DFT results

[rev-vdW-DF2//r²SCAN+rVV10] amorphous Si3N4 surface with 4.3 NH2 nm⁻² and 4.3 NH nm⁻², reaction WF6 → WF5* + F* (opening one of the surface's Si-N bonds), in-plane cell area 1.16 nm² (remark: r2SCAN+rVV10 missed its lab check on barriers; a higher saddle may lie on the way; an unconfirmed saddle; its edge-sharing tetrahedra may be unusually reactive; one patch of a glass that a learned potential made; the slab has a lower form): E_TS − E(separated reactants) = -0.32 eV
[B2GP-PLYP-D3(BJ)//ωB97X-D3(BJ)] process GeF2I2(g) + e⁻ → GeFI2(g) + F⁺(g) + 2e⁻ (remark: not checked against measurements): thermochemical reaction threshold ΔE(0 K) = 22.30 eV
[a collision-limit estimate on PBE0-D3(BJ)] gas-phase reaction BiI → Bi + I (remark: not checked against measurements; spin-orbit coupling is treated only roughly): log10 k_∞ (s⁻¹), upper bound, 200 °C = -8.3, log10 k_∞ (s⁻¹), upper bound, 300 °C = -4.4, log10 k_∞ (s⁻¹), upper bound, 400 °C = -1.6
[r²SCAN + T-matrix and Boltzmann transport] ZnInGaO4 (space group R3m), chromium substituting for gallium, ordered model, q = +1, spin moment 2 μ_B, without phonon-carrier scattering, n_def = 1×10²⁰ cm⁻³ (remark: this method missed its lab check on dopants that give free carriers; the defect's scattering is probably a little low; leaves out scattering by the defect's spin or reorientation; the real, disordered material conducts heat much less well): phonon thermal conductivity normal to the c-axis at 300 K = 26.2 W/(m K), κ_L ∥ c at 300 K = 19.3 W/(m K)
[hybrid DFT (HSE06)] a Ga vacancy near the interface of Al2O3 on GaN(0001), 4.2 Å into the GaN from interface 2, the N face, (000-1), of GaN against Al2O3, at a site bonded to 4 N (remark: one site in one model; this method missed its lab check): vertical transition level relative to the valence band maximum of GaN, q = -2 → -3 = 2.95 eV, Franck-Condon relaxation energy in charge state -3 after the vertical transition from -2 = 0.75 eV, vertical transition level relative to the valence band maximum of GaN, q = -3 → -2 = 1.62 eV, Franck-Condon relaxation energy in charge state -2 after the vertical transition from -3 = 0.57 eV, mass-weighted atomic displacement on charge capture or emission, ΔQ (-2/-3) = 1.9 amu^½ Å
[ωB97X-D3(BJ)] gaseous InH(NH2)2, name: diamidohydridoindium: Hirshfeld charge on In = 0.60 e, Hirshfeld charge of the monatomic H ligand on the In center = -0.13 e, stockholder (Hirshfeld) charge on each amido group = -0.24 e
[PBE0-D3(BJ)//ωB97X-D3(BJ)] gas-phase dissociative electron attachment e⁻ + GaCl2(StBu) → GaCl2 + StBu⁻ (remark: not checked against measurements): thermochemical reaction threshold ΔE(0 K) = 1.36 eV
[ωB97X-D3(BJ)] insertion reaction ZrCl4 + SiH2 → Zr(SiH2Cl)Cl3 in the gas phase (remark: the bond is only partly broken in the product): r_Zr–Cl (broken bond, product geometry) = 2.65 angstrom, product Mayer bond order for the broken zirconium–chlorine bond = 0.43, d(Zr–Si) of the new bond in the product = 2.64 angstrom, Mayer bond order of the product's new zirconium–silicon bond = 0.81, d(Si–Cl) of the new bond in the product = 2.18 angstrom, Mayer bond order of the product's new silicon–chlorine bond = 0.85
[r²SCAN with semicore states] amorphous phase of In-Ga-Zn-O with 3:1:2 cation stoichiometry, In atom (bonded to 5 O at 2.07 to 2.16 Å), no defects, quench #3 (remark: such values missed their lab check, which had only other elements; a learned potential made the glass): nuclear quadrupole interaction constant C_Q(¹¹⁵In) = 187 MHz
[r²SCAN+rVV10] Hf0.5Zr0.5O2 in the polar orthorhombic Pca2_1 structure with La replacing 6.25% of the cations and O vacancies on 1.56% (compensating) and 1.56% (uncompensated) of the O sites, zero stress, one Hf15Zr15La2O62 special quasirandom structure (SQS) (remark: not checked against measurements; the gap is narrow, which makes responses unsure): tr(ε^S)/3 (static, relative) = 24.3, tr(ε_∞)/3 = 5.37, clamped static relative permittivity along a (long axis) = 21.1, b-axis static k value at fixed strain = 25.6, ε_33^S (static, polar axis c) = 26.3
[ωB97M-V/SMD//B3LYP-D4] aqueous cleavage of the Si-B bond of Si(OH)3-BH3⁻ (a cluster model of boron-doped silicon) by HF2⁻, 1 M etchant, +3 explicit H2O, direct reaction, no adduct formed (remark: this method missed its lab check; the change with temperature is unreliable; continuum solvation is poor at so high a charge): maximum Gibbs energy rise from the reactants or any minimum to a later transition state at 80 °C = 117.6 kJ/mol, per-bond log10 TST rate (rate in s⁻¹) for 1 M etchant at T = 80 °C = -4.5
[DD-PBE0 on HSE06 geometries] monoclinic HfO2 (space group P21/c), zirconium substituting for hafnium, charge -1, spin 1/2, about C1 symmetry, nucleus: Hf with 7 O at 2.03 to 2.24 Å, 3.34 Å from the atom with the most spin: N↑ − N↓ in the atom's Voronoi cell = 0.050 electrons
[r²SCAN + a Boltzmann size-effect model] CaAg (space group Cmcm), (100) surface orientation, [001] transport direction, no grain boundaries, purely diffuse surface scattering (remark: not checked against measurements; its bulk resistivity comes from a calculation that missed its lab check): 295 K resistivity of a 5 nm-thick film = 12.6 uOhm cm, 295 K resistivity of a 10 nm-thick film = 10.2 uOhm cm, 295 K resistivity of a 20 nm-thick film = 8.87 uOhm cm
[r²SCAN+rVV10] bare Ru(0001), reaction [C7H5O]* + Ru(tmm)(CO)3 → [C7H5O]Ru(tmm)(CO)2* + CO (Ru(tmm)(CO)3 = tricarbonyl(trimethylenemethane)ruthenium) at a full inhibitor layer of benzaldehyde (bound by benzaldehyde → C7H5O* + ½ H2; 2.5 per nm²), less one molecule per cell,, 1.57 nm² cell: reacting Ru-O distance at the transition state = 2.68 angstrom, reacting Ru-C distance at the transition state = 2.71 angstrom
[LAK on r²SCAN geometries] amorphous phase of In-Ga-Zn-O with 2:1:1 cation stoichiometry, O atom (bonded to 2 In and 1 Ga; 2.94 Å from the defect) at an O vacancy holding one H (charge +1; as H on metal; the missing O was bonded to 4 In; nearest metals In at 2.0 Å, In at 2.3 Å, In at 2.5 Å, In at 2.7 Å and In at 3.6 Å) (remark: such values missed their lab check; a learned potential made the glass): ¹⁷O quadrupolar coupling constant C_Q = 5.50 MHz
[hybrid DFT (HSE06)] alpha-quartz SiO2 (space group P3221), mercury substituting for silicon, total magnetization (μB): 1 for q = -1, 0 for q = -2, metastable minimum for q = -2 (remark: such values missed their lab check): Franck–Condon shift d_FC in charge state -1, from the geometry of charge state -2 = 0.90 eV, dimensionless Huang–Rhys coupling constant S for the defect relaxing in charge state -1 from its charge -2 geometry = 24, effective phonon energy at charge -1, -1/-2 configuration coordinate = 27 meV, Franck–Condon shift d_FC in charge state -2, from the geometry of charge state -1 = 0.88 eV, dimensionless Huang–Rhys coupling constant S for the defect relaxing in charge state -2 from its charge -1 geometry = 24, effective phonon energy at charge -2, -1/-2 configuration coordinate = 26 meV
[hybrid DFT (HSE06)] 4H-SiC, iron substituting for silicon, 4H polytype, charge +2, spin 1, on the hexagonal site of Si, about C3v symmetry, nucleus: Si with 4 C at 1.87 to 1.93 Å, 3.11 Å from the atom with the most spin, mean of 3 alike (remark: may be spin-contaminated; the isotropic part lacks core polarization): ²⁹Si isotropic hyperfine coupling constant = -9.67 MHz, anisotropic HF interaction constant b for ²⁹Si (defined by A∥ = a + 2b) = -1.18 MHz
[transition-state theory on rev-vdW-DF2//r²SCAN+rVV10] pristine AlN(10-10), etch step *NH + HCl(g) → Cl (on 1 Al) + *NH-H (HCl splitting its H-Cl bond; once the site has reacted with 1 HCl), A_cell = 0.93 nm² (remark: not checked against measurements): log₁₀ of the barrier-crossing rate (s⁻¹ per free site) from the gas phase at 600 °C and 1 Torr = 4.7, base-10 logarithm of the first-order rate constant in s⁻¹ for reaction of the adsorbed reactant at 25 °C = 8.9, base-10 logarithm of the first-order rate constant in s⁻¹ for reaction of the adsorbed reactant at 250 °C = 10.2, base-10 logarithm of the first-order rate constant in s⁻¹ for reaction of the adsorbed reactant at 600 °C = 11.0
[r²SCAN+rVV10] perovskite-type CaTiO3, (001) film coherently strained to LaNiO3, space group P21/m, pseudocubic axes with a ≤ b (remark: not checked against measurements): cell length a = 3.806 angstrom, unit-cell edge length b = 3.806 angstrom, c-axis length = 3.813 angstrom, unit-cell volume per formula unit (V/Z) = 55.23 Å3, average bond angle at anions shared by neighboring octahedra = 154.3 deg, maximum deviation of the cell angles from 90° = 0.9 deg
[CCSD(T)//PBE0-D3(BJ)] gas-phase reaction Sn(iPr)(NMe2)3 → SnH(NMe2)3 + propene (remark: not checked against measurements): reaction enthalpy at 298 K = 103.6 kJ/mol
[r²SCAN+rVV10] perovskite SrTiO3 with 4 Sn for Ti in 8 formula units, one quasi-random cell, stress-free, space group Cc (remark: not checked against measurements): maximum O displacement from the ideal position = 0.48 angstrom
[LAK on r²SCAN geometries] amorphous In-Zn oxide (In:Zn = 1:5), Zn atom (bonded to 4 O; 2.93 Å from the defect) at an O vacancy (charge +2; the missing O was bonded to 3 In; nearest metals In at 2.1 Å, In at 2.3 Å, In at 2.9 Å, Zn at 2.9 Å and Zn at 3.1 Å) (remark: such values missed their lab check; a learned potential made the glass; includes a lasting rearrangement of the glass): ⁶⁷Zn C_Q = -21.6 MHz
[r²SCAN+rVV10//rev-vdW-DF2] Ir(CH2CHCH2) on Al/Ir-terminated IrAl(110) (remark: the same calculation in rev-vdW-DF2 missed its lab check): formation energy referenced to solid Ir and gas-phase CH4 and H2 = 3.29 eV
[PW6B95-D3(BJ)//ωB97X-D3(BJ)] vapor-phase ligand metathesis of SiHCl3 with AlH3 giving SiH2Cl2 and AlH2Cl (remark: not checked against measurements): enthalpy of reaction at 298 K = -69.9 kJ/mol